First-principles data

At the DFT-PBEsol level, sphalerite zinc selenide (-2.4% uniaxial strain parallel to [110]) shows a hole mass (harmonic mean over directions) of 0.217 m_e, an energy relative to the unstrained cell of 3.456 meV/atom and a uniaxial stress, positive in tension of -1.980 GPa. As measured, unstrained ZnSe (F-43m) has a hole mass of 0.6 m_e (density-of-states).
At the rev-vdW-DF2 level, 2H-molybdenum ditelluride (+1.5% (0001) biaxial strain, out-of-plane dimension fixed) shows a hole mass (harmonic mean over directions) of 1.345 m_e, an energy relative to the unstrained cell of 5.246 meV/atom and a mean in-plane stress, positive in tension of 2.228 GPa.
According to DFT-PBEsol, La2ScAlO6 in P-6m2 has a hole mass (harmonic mean over directions) of 2.284 m_e.
According to DFT (LDA), MgCdPb2O4 in P4mm has a hole mass (harmonic mean over directions) of 0.882 m_e.
At the SCAN level, W3MoSe8 in Pmm2 (+1.6% uniaxial strain parallel to [100]) shows a hole mass (harmonic mean over directions) of 0.872 m_e.
According to DFT-r2SCAN, Ga3Al2N5 in I-4m2 has a hole mass (harmonic mean over directions) of 0.538 m_e.
At the r2SCAN+D3(BJ) level, sodium oxide in Fm-3m (remark: doubtful) shows a hole mass (harmonic mean over directions) of 5.284 m_e.
According to DFT-r2SCAN, titanium dioxide-B (-1% uniaxial strain parallel to [010]) (remark: doubtful) has a hole mass (harmonic mean over directions) of 3.803 m_e. Experiment gives unstrained TiO2 (anatase, I41/amd) a hole mass of 0.8 m_e.
At the DFT-r2SCAN level, Cd2TeSe in Cm (+3% uniaxial strain parallel to [010]) shows a hole mass (harmonic mean over directions) of 0.243 m_e, an energy relative to the unstrained cell of 3.277 meV/atom and a uniaxial stress, positive in tension of 1.136 GPa.
At the PBE+D3 level, Li2SrGeS4 in I-42m (+1.6% (001) biaxial strain) shows a hole mass (harmonic mean over directions) of 0.773 m_e, an energy relative to the unstrained cell of 2.743 meV/atom and a mean in-plane stress, positive in tension of 1.294 GPa.
At the DFT-PBEsol level, Ca2AsCl in P3m1 (remark: doubtful) shows a hole mass (harmonic mean over directions) of 0.992 m_e.
At the DFT-r2SCAN level, TiWO5 in C2 (lattice parameters set to HfWO5 values) shows a hole mass (harmonic mean over directions) of 2.450 m_e.
At the DFT-PBE level, wurtzite lithium iodide (-2.25% (0001) biaxial strain) shows a hole mass (harmonic mean over directions) of 0.904 m_e.
According to TPSS, Cs2PbO3 in Cmc2_1 (at 2 GPa) (remark: doubtful) has a hole mass (harmonic mean over directions) of 2.902 m_e.
According to DFT-PBEsol, sodium hexafluoroyttrate in Fm-3m (remark: doubtful) has a hole mass (harmonic mean over directions) of 4.584 m_e.
At the SCAN level, KAgTe in P4/nmm shows a hole mass (harmonic mean over directions) of 0.376 m_e.